Zn/Ag(111) (single adatom, B step, triangular microfacet) by transition-state theory on PBEsol with r2SCAN+rVV10's prefactor (remark: the same calculation in r2SCAN+rVV10 missed its lab check on barriers) -> jump rate per path over the step edge to the lower terrace at 25 °C 1.1e+09 s⁻¹, jump rate per path over the step edge to the lower terrace at 100 °C 5.1e+09 s⁻¹, jump rate per path over the step edge to the lower terrace at 250 °C 2.8e+10 s⁻¹, jump rate per path over the step edge to the lower terrace at 400 °C 7.4e+10 s⁻¹
a single Ru adatom at an A step (with a square microfacet), with Co in every third site of its edge, of Ru(0001) by transition-state theory on RPBE with PBEsol's prefactor (remark: the same calculation in r2SCAN+rVV10 missed its lab check on barriers; functionals disagree on its spin; the added element's arrangement is assumed) -> jump rate per path over the step edge to the lower terrace at 25 °C 0.0055 s⁻¹, jump rate per path over the step edge to the lower terrace at 100 °C 5.0 s⁻¹, jump rate per path over the step edge to the lower terrace at 250 °C 12000 s⁻¹, jump rate per path over the step edge to the lower terrace at 400 °C 900000 s⁻¹
a single Au adatom at a close-packed step of W(110) by transition-state theory on PBEsol with r2SCAN+rVV10's prefactor (remark: the same calculation in r2SCAN+rVV10 missed its lab check on barriers) -> jump rate per path over the step edge to the lower terrace at 25 °C 3.6e+07 s⁻¹, jump rate per path over the step edge to the lower terrace at 100 °C 2.8e+08 s⁻¹, jump rate per path over the step edge to the lower terrace at 250 °C 2.9e+09 s⁻¹, jump rate per path over the step edge to the lower terrace at 400 °C 1.1e+10 s⁻¹
isolated Pt adatom at a close-packed step edge of Rh(100) by transition-state theory on RPBE with PBEsol's prefactor (remark: the same calculation in r2SCAN+rVV10 missed its lab check on barriers) -> jump rate per path over the step edge to the lower terrace at 25 °C 5.6e-06 s⁻¹, jump rate per path over the step edge to the lower terrace at 100 °C 0.020 s⁻¹, jump rate per path over the step edge to the lower terrace at 250 °C 210 s⁻¹, jump rate per path over the step edge to the lower terrace at 400 °C 37000 s⁻¹
lone Zn adatom at a square-microfaceted A step on Cu(111) by transition-state theory on RPBE with r2SCAN+rVV10's prefactor (remark: the same calculation in r2SCAN+rVV10 missed its lab check on barriers; only a scale, as the barrier is under 3 kT) -> jump rate per path over the step edge to the lower terrace at 400 °C 1.6e+11 s⁻¹
lone Hf adatom at a square-microfaceted A step on Ni(111) by transition-state theory on r2SCAN+rVV10 with RPBE's prefactor (remark: this method missed its lab check on barriers) -> jump rate per path over the step edge to the lower terrace at 25 °C 0.00013 s⁻¹, jump rate per path over the step edge to the lower terrace at 100 °C 0.19 s⁻¹, jump rate per path over the step edge to the lower terrace at 250 °C 800 s⁻¹, jump rate per path over the step edge to the lower terrace at 400 °C 81000 s⁻¹
a single Ir adatom at a B step (with a triangular microfacet) of Zr(0001) by transition-state theory on r2SCAN+rVV10 with PBEsol's prefactor (remark: this method missed its lab check on barriers; the slab's magnetism may be an artefact) -> jump rate per path over the step edge to the lower terrace at 25 °C 2.6e-21 s⁻¹, jump rate per path over the step edge to the lower terrace at 100 °C 1.1e-14 s⁻¹, jump rate per path over the step edge to the lower terrace at 250 °C 3.9e-07 s⁻¹, jump rate per path over the step edge to the lower terrace at 400 °C 0.0059 s⁻¹
isolated Zn adatom at a close-packed step edge of V(110) by transition-state theory on PBEsol (remark: the same calculation in r2SCAN+rVV10 missed its lab check on barriers) -> jump rate per path over the step edge to the lower terrace at 25 °C 4900 s⁻¹, jump rate per path over the step edge to the lower terrace at 100 °C 270000 s⁻¹, jump rate per path over the step edge to the lower terrace at 250 °C 2.6e+07 s⁻¹, jump rate per path over the step edge to the lower terrace at 400 °C 3.3e+08 s⁻¹
lone Ag adatom at a square-microfaceted A step on Ir(111) by transition-state theory on PBEsol with r2SCAN+rVV10's prefactor (remark: the same calculation in r2SCAN+rVV10 missed its lab check on barriers; only a scale, as the barrier is under 3 kT) -> jump rate per path over the step edge to the lower terrace at 400 °C 6.6e+10 s⁻¹
a single Ag adatom at a close-packed step of Ta(110) by transition-state theory on PBEsol (remark: the same calculation in r2SCAN+rVV10 missed its lab check on barriers; the search for paths was incomplete) -> jump rate per path over the step edge to the lower terrace at 25 °C 2400 s⁻¹, jump rate per path over the step edge to the lower terrace at 100 °C 130000 s⁻¹, jump rate per path over the step edge to the lower terrace at 250 °C 1.3e+07 s⁻¹, jump rate per path over the step edge to the lower terrace at 400 °C 1.7e+08 s⁻¹
Zn/Au(111) (single adatom, B step, triangular microfacet) by transition-state theory on RPBE with r2SCAN+rVV10's prefactor (remark: the same calculation in r2SCAN+rVV10 missed its lab check on barriers) -> jump rate per path over the step edge to the lower terrace at 25 °C 4.5e+10 s⁻¹, jump rate per path over the step edge to the lower terrace at 100 °C 1e+11 s⁻¹
a single Ir adatom at a close-packed step of Pt(100) by transition-state theory on RPBE with r2SCAN+rVV10's prefactor (remark: the same calculation in r2SCAN+rVV10 missed its lab check on barriers; the adatom is metastable, as it's lower once it enters or rearranges the surface; functionals disagree on its spin) -> jump rate per path over the step edge to the lower terrace at 25 °C 1.4e-09 s⁻¹, jump rate per path over the step edge to the lower terrace at 100 °C 2.5e-05 s⁻¹, jump rate per path over the step edge to the lower terrace at 250 °C 1.9 s⁻¹, jump rate per path over the step edge to the lower terrace at 400 °C 940 s⁻¹
lone Pd adatom at a square-microfaceted A step on Ti(0001) by transition-state theory on r2SCAN+rVV10 with PBEsol's prefactor (remark: this method missed its lab check on barriers) -> jump rate per path over the step edge to the lower terrace at 25 °C 2.3e-07 s⁻¹, jump rate per path over the step edge to the lower terrace at 100 °C 0.0015 s⁻¹, jump rate per path over the step edge to the lower terrace at 250 °C 32 s⁻¹, jump rate per path over the step edge to the lower terrace at 400 °C 8200 s⁻¹